Simulation summary

Task: estimate the HSE06 on r²SCAN geometries result for P on C's site at the Si core of the Frank partial of vacancy type in SiC (carborundum) in No. 186 (4H polytype, Burgers vector 1/4[0001], line along ⟨11-20⟩, fault plane (0001), lowest core structure found, one defect per 12.3 Å of line) (remark: the same calculation in r2SCAN missed its lab check in Si).
Answer: E_b to the dislocation (q = +1, E_b > 0 attractive) 2.17 eV

Task: estimate the DFT (r2SCAN) result for interstitial C at the Frank partial of vacancy type in Si (elemental silicon) in No. 227 (Burgers vector 1/3⟨111⟩, line along ⟨110⟩, fault plane (111), core structure: 5/7 ring, with every atom fourfold, one defect per 15.4 Å of line) (remark: this method missed its lab check).
Answer: defect–dislocation binding energy at E_F = E_V + 0.15 eV, positive for attraction 2.58 eV and defect–dislocation binding energy at E_F = E_V + 0.54 eV, positive for attraction 2.58 eV

Task: estimate the DFT (r2SCAN) result for interstitial Na at the Lomer edge dislocation in Ge (germanium) in No. 227 (Burgers vector 1/2⟨110⟩, line along ⟨110⟩, glide plane (001), core structure: 5/7 ring, one defect per 16.1 Å of line) (remark: this method missed its lab check in Si; the clean dislocation would itself be charged; the crystal between the cell's cores is strongly sheared).
Answer: E_b to the dislocation (q = +1, E_b > 0 attractive) 1.31 eV

Q: What does DFT (r2SCAN) give for Ni on Ga's site at the perfect screw dislocation in GaP in F-43m (Burgers vector 1/2⟨110⟩, line along ⟨110⟩, core structure: glide set, reconstructed with a double period, one defect per 15.4 Å of line) (remark: this method missed its lab check in Si)?
A: The E_b to the dislocation (q = -1, E_b > 0 attractive) is 0.66 eV, the E_b to the dislocation (q = 0, E_b > 0 attractive) is 0.62 eV and the E_b to the dislocation (q = -2, E_b > 0 attractive) is 0.78 eV.

Q: What does dielectric-dependent r²SCAN hybrid on r²SCAN geometries give for Fe on In's site at the In core of the 90° Shockley partial in InP in F-43m (Burgers vector 1/6⟨112⟩, line along ⟨110⟩, glide plane (111), core structure: glide set, with the double-period reconstruction, one defect per 16.7 Å of line) (remark: the same calculation in r2SCAN missed its lab check in Si; includes the potential of a charged line, which depends on the cell)?
A: The dislocation binding energy (positive = attractive), E_F at 64% of the gap above the VBM, charge +1 at the core and -1 in the bulk is 0.46 eV.

Q: What does HSE06 on r²SCAN geometries give for interstitial Na at the 90° Shockley partial in C in Fd-3m (Burgers vector 1/6⟨112⟩, line along ⟨110⟩, glide plane (111), core structure: glide set, with the double-period reconstruction, one defect per 10.1 Å of line) (remark: the same calculation in r2SCAN missed its lab check in Si)?
A: The defect–dislocation binding energy at E_F = E_V + 0.01 eV, positive for attraction is 7.09 eV and the defect–dislocation binding energy at E_F = E_V + 4.81 eV, positive for attraction is 9.58 eV.

Task: estimate the RPBE on PBEsol geometries result for Au on Ta's site at the 1/2⟨111⟩ screw dislocation in Ta (elemental tantalum) in No. 229 (Burgers vector 1/2⟨111⟩, line along ⟨111⟩, one defect per 8.5 Å of line) (remark: the same calculation in r2SCAN missed its lab check; only the best place tried, as it's hardly bound or is repelled).
Answer: dislocation binding energy E_b (E_b > 0 means attraction) -0.05 eV

Q: What does DFT (r2SCAN) give for the Al vacancy at the As core of the 30° Shockley partial in AlAs in F-43m (Burgers vector 1/6⟨112⟩, line along ⟨110⟩, glide plane (111), core structure: glide set, with its core atoms paired along the line, one defect per 16.1 Å of line) (remark: this method missed its lab check in Si; includes the potential of a charged line, which depends on the cell)?
A: The E_b to the dislocation (q = -2, E_b > 0 attractive) is 1.28 eV, the E_b to the dislocation (q = +1, E_b > 0 attractive) is 1.54 eV, the E_b to the dislocation (q = -1, E_b > 0 attractive) is 1.22 eV and the E_b to the dislocation (q = -3, E_b > 0 attractive) is 1.21 eV.

Task: estimate the dielectric-dependent r²SCAN hybrid on r²SCAN geometries result for Sb on As's site at the Ga core of the 30° Shockley partial in GaAs (gallium monoarsenide) in No. 216 (Burgers vector 1/6⟨112⟩, line along ⟨110⟩, glide plane (111), core structure: glide set, with its core atoms paired along the line, one defect per 16.0 Å of line) (remark: the same calculation in r2SCAN missed its lab check in Si).
Answer: E_b to the dislocation (q = 0, E_b > 0 attractive) 0.25 eV

Q: What does HSE06 on r²SCAN geometries give for Cu on Zn's site at the perfect screw dislocation in ZnS (zinc monosulfide) in No. 216 (Burgers vector 1/2⟨110⟩, line along ⟨110⟩, core structure: shuffle set, in the middle of a six-membered ring, one defect per 15.2 Å of line) (remark: the same calculation in r2SCAN missed its lab check in Si)?
A: The defect–dislocation binding energy at E_F = E_V + 0.13 eV, positive for attraction is 0.53 eV and the defect–dislocation binding energy at E_F = E_V + 3.19 eV, positive for attraction is 0.20 eV.

Task: estimate the RPBE result for Ir on Co's site at the basal ⟨a⟩ edge dislocation in Co (cobalt metal) in No. 194 (Burgers vector 1/3⟨11-20⟩, line along ⟨1-100⟩, glide plane (0001), one defect per 8.7 Å of line) (remark: the same calculation in r2SCAN missed its lab check in other metals).
Answer: dislocation binding energy E_b (E_b > 0 means attraction) 0.20 eV

Q: What does HSE06 on r²SCAN geometries give for interstitial Zn at the Ga core of the 30° Shockley partial in GaSb in F-43m (Burgers vector 1/6⟨112⟩, line along ⟨110⟩, glide plane (111), core structure: glide set, with its core atoms paired along the line, one defect per 17.3 Å of line) (remark: the same calculation in r2SCAN missed its lab check in Si; an electronic state is unsure)?
A: The E_b to the dislocation (q = 0, E_b > 0 attractive) is 0.81 eV.

Task: estimate the RPBE on PBEsol geometries result for Rh on Ir's site at the 1/2⟨110⟩ edge dislocation in Ir (iridium) in No. 225 (Burgers vector 1/2⟨110⟩, line along ⟨112⟩, glide plane (111), one defect per 9.4 Å of line) (remark: the same calculation in r2SCAN missed its lab check in other metals).
Answer: dislocation binding energy E_b (E_b > 0 means attraction) 0.09 eV

Task: estimate the RPBE on PBEsol geometries result for interstitial B at the 1/2⟨111⟩ edge dislocation in Nb (columbium) in No. 229 (Burgers vector 1/2⟨111⟩, line along ⟨112⟩, glide plane (110), one defect per 8.0 Å of line) (remark: the same calculation in r2SCAN missed its lab check in other metals).
Answer: dislocation binding energy E_b (E_b > 0 means attraction) 0.82 eV

Task: estimate the HSE06 on r²SCAN geometries result for interstitial Be at the threading edge (a-type) dislocation in GaN (gallium mononitride) in No. 186 (Burgers vector 1/3⟨11-20⟩, line along [0001], glide plane (1-100), core structure: 5/7 ring, one defect per 10.4 Å of line) (remark: the same calculation in r2SCAN missed its lab check in Si).
Answer: defect–dislocation binding energy at E_F = E_V + 1.6 eV, positive for attraction 3.80 eV and defect–dislocation binding energy at E_F = E_V + 2.8 eV, positive for attraction 6.20 eV

Q: What does DFT (r2SCAN) give for interstitial Li at the threading screw (c-type) dislocation in AlN (aluminium nitride) in No. 186 (Burgers vector [0001], line along [0001], lowest core structure found, one defect per 10.0 Å of line) (remark: this method missed its lab check in Si; the core shifts or is rebuilt, so it depends on the defects' spacing)?
A: The E_b to the dislocation (q = +1, E_b > 0 attractive) is 2.72 eV.

Q: What does HSE06 on r²SCAN geometries give for N on B's site at the perfect screw dislocation in BN (boron nitride) in No. 216 (Burgers vector 1/2⟨110⟩, line along ⟨110⟩, lowest core structure found, one defect per 10.2 Å of line) (remark: the same calculation in r2SCAN missed its lab check in Si)?
A: The defect–dislocation binding energy at E_F = E_V + 1.71 eV, positive for attraction is 3.11 eV and the defect–dislocation binding energy at E_F = E_V + 4.51 eV, positive for attraction is 6.45 eV.

Task: estimate the DFT-PBEsol result for interstitial F at the 1/2⟨110⟩ 60° dislocation in Au in Fm-3m (Burgers vector 1/2⟨110⟩, line along ⟨110⟩, glide plane (111), one defect per 8.7 Å of line) (remark: the same calculation in r2SCAN missed its lab check in other metals).
Answer: dislocation binding energy E_b (E_b > 0 means attraction) 0.98 eV

Task: estimate the RPBE on PBEsol geometries result for Ar on Pt's site at the 1/2⟨110⟩ 60° dislocation in Pt (platinum) in No. 225 (Burgers vector 1/2⟨110⟩, line along ⟨110⟩, glide plane (111), one defect per 8.3 Å of line) (remark: the same calculation in r2SCAN missed its lab check in other metals).
Answer: dislocation binding energy E_b (E_b > 0 means attraction) 1.82 eV